Simulation summary

We ran PBE on the (100) surface of HfZrO4 (space group P21) (10.1 Å film) and found that its E_vac − E_VBM is 7.32 eV.

When the point defect V_{Ba}^{0} in cubic perovskite MoBaO3 (35-atom host supercell) is calculated with PBEsol, the near-Fermi-level density of states (DOS, window half-width ≈ 0.4 eV) is 0.352 states/eV per atom.

We ran PBEsol on a (110) surface slab of RhFe (~10 Å thick, outermost Fe replaced by Zr) and found that its work function is 3.95 eV.

When Zr2NbCN2 (space group Imm2) is calculated with LDA, the near-Fermi-level density of states (DOS, window half-width ≈ 0.2 eV) is 0.335 states/eV per atom.

When ordered Hf0.25Zr0.25Ti0.5Si2 (space group Cm) is calculated with LDA (remark: doubtful: it includes the strain energy of another functional's geometry), the enthalpy of mixing ΔH_mix from the Amm2 end members HfTiSi4 and ZrTiSi4 is 0.198 meV per atom.

When TiHf2Pb3O9 (space group Cm) is calculated with PBE, the mass density is 9.264 g cm⁻³, the average nearest-neighbor distance is 2.084 angstrom, the unit-cell parameter a is 10.17 angstrom, the unit cell dimension b is 5.794 angstrom, the cell length c is 7.123 angstrom and the lattice angle β of the conventional cell is 90.75 degrees.

We ran PBE0 on the point defect Cu_{i}^{0} in Ba3BAsO3 (space group P6_3/mmc) (32-atom host supercell) and found that its calculated HOMO-LUMO gap is 0.000 eV.

When the (100) facet of Fe2BaS4 (space group I4/m) (7.3 Å thick) is calculated with r2SCAN (remark: doubtful), the work function is 4.62 eV.

When the point defect Se_{Sb} (next to 1 Si) in Sr3Si2Sb4 (space group C2/c) (on 1 of 16 sublattice sites) is calculated with r2SCAN, the calculated widest band gap in the vicinity of the Fermi level is 0.762 eV and the calculated HOMO-LUMO gap is 0.000 eV.

When tetragonal perovskite RuSrO3 (space group I4/mcm) is calculated with PBE, the total magnetic moment per atom is 0.36 Bohr magnetons per atom. In the lab, RuSrO3 (GdFeO3-type orthorhombic perovskite, Pnma) shows a saturation moment per atom of 0.32 μB (approximate).

We ran r2SCAN on the (11-20) facet of Ga2NP (space group P3m1) (3.5 Å thick) (remark: doubtful: it includes the strain energy of another functional's geometry) and found that its E_surf is 0.38 J/m2.

We ran LDA on a free-standing 2D crystal of BiSc3S2Se2Te2 and found that its average electron effective mass is 0.45 m_0.